Simulation summary

tetragonal La₃ZnN (lanthanum zinc nitride) (space group P4/mmm, no. 123) by DFT-PBEsol → a-axis lattice constant 3.777 Å, lattice parameter c 8.201 Å, ρ 7.042 g/cm3, mean NN distance 2.593 Å, average nearest-neighbor distance around Zn (CN = 8) 3.182 Å
monoclinic Pb₂Sn₂Se₂STe (space group Cm, no. 8) by revTPSS → theoretical Eg^dir 0.257 eV
monoclinic In₂B₂AsBi₃ (space group C2, no. 5) by DFT-PBEsol (remark: without LO-TO splitting) → maximum zone-center phonon frequency (no LO-TO splitting) 545 cm^-1
trigonal Fe₂Co₃Si (iron cobalt silicide) (space group P3̄m1, no. 164) by DFT-PBEsol (remark: without LO-TO splitting) → maximum zone-center phonon frequency (no LO-TO splitting) 335 cm^-1
HfTaWMo (space group Cmm2) by r2SCAN+SOC → average volume per atom 17 Å3/atom
trigonal Sc₂InN₃ (scandium indium nitride) (space group P3̄m1, no. 164) by DFT-PBEsol → elastic stiffness c33 384.6 GPa, elastic stiffness c44 102.4 GPa, Voigt-Reuss-Hill Poisson ratio ν_VRH 0.244, polycrystalline longitudinal sound velocity 7.928 km s⁻¹, transverse wave speed cT in a polycrystalline solid 4.612 km s⁻¹, Debye temperature ΘD from the average sound velocity 671.9 K
rhombohedral CuSnS₃ (copper tin sulfide) (space group R3̄, no. 148), ε_[0001] = -0.75%, uniaxial by r2SCAN+D3(BJ) (remark: without LO-TO splitting) → maximum zone-center phonon frequency (no LO-TO splitting) 352 cm^-1
cubic Sr-Hf-Ir-Al compound SrHfIrAl (space group F4̄3m, no. 216) by DFT-r2SCAN → harmonic average of the effective mass of holes over crystal directions 0.374 mₑ, median of the optical transition energies 2.494 eV
tetragonal Ca₄PTe₂Cl (space group I4/mmm, no. 139) by DFT-r2SCAN → theoretical band gap 2.1 eV
CsPbO6I (space group P312) by mBEEF → average volume per atom 20 Å3/atom
trigonal GaAl₂PN₂ (space group P3m1, no. 156) by DFT-PBEsol (remark: without LO-TO splitting) → maximum zone-center phonon frequency (no LO-TO splitting) 699 cm^-1
orthorhombic Nb-Os compound Nb₁₁Os (space group Immm, no. 71), at 3 GPa by DFT-HSE06 → DOS near EF (about ±0.4 eV) 0.880 states/eV per atom
Pb3GeO6 (space group R-3) by AM05 → lowest optical phonon frequency at Γ (imaginary shown as negative) 80.90 cm^-1
orthorhombic Ni-Al compound NiAl₂ (space group Immm, no. 71) by r2SCAN+rVV10 → DOS near EF (about ±0.4 eV) 0.316 states/eV per atom
rhombohedral InB₄N₂As₃ (space group R3m, no. 160) by DFT-PBEsol → average volume per atom 12 Å3/atom
rhombohedral Ti₂B (titanium boride) (space group R3m, no. 160) by SCAN → DOS near EF (about ±0.2 eV) 0.679 states/eV per atom
cubic Hf-Nb-Cr compound HfNbCr₄ (space group F4̄3m, no. 216) by DFT-r2SCAN → average volume per atom 14 Å3/atom
rhombohedral BAl₃AsSb₃ (space group R3m, no. 160) by optB88-vdW (remark: doubtful: it includes the strain energy of another functional's geometry) → formation energy from the elements 0.0 eV atom⁻¹
Na2HOCl (space group P21/m) by MACE-MPA-0 (machine-learned potential) → average volume per atom 16 Å3/atom
trigonal RbPtO₆Cl (space group P312, no. 149) by SevenNet-0 (machine-learned potential) → elastic stiffness c44 17.01 GPa, Voigt-Reuss-Hill Poisson ratio ν_VRH 0.318, polycrystalline longitudinal sound velocity 4.409 km s⁻¹, transverse wave speed cT in a polycrystalline solid 2.280 km s⁻¹, Debye temperature ΘD from the average sound velocity 305.6 K
tetragonal Ba-Mg-Al compound BaMgAl (space group I4/mmm, no. 139) by AM05 → theoretical band gap 0.0 eV
tetragonal Cs₂ZnF₅ (cesium zinc fluoride) (space group P4/mmm, no. 123), biaxial ε∥ = +2%, (001) plane by DFT-HSE06 (remark: doubtful: the average over energy may be far from the value at the Fermi level itself, and can even change the other way) → DOS near EF (about ±0.2 eV) 0.727 states/eV per atom
cubic Zr-Au-In compound ZrAuIn (space group F4̄3m, no. 216) by DFT (LDA) (remark: without LO-TO splitting) → maximum zone-center phonon frequency (no LO-TO splitting) 183 cm^-1
monoclinic Sr₂Ca₂Mg₂AsP₃ (space group Cm, no. 8) by DFT-HSE06 → average nearest-neighbor distance around P (CN = 6) 2.882 Å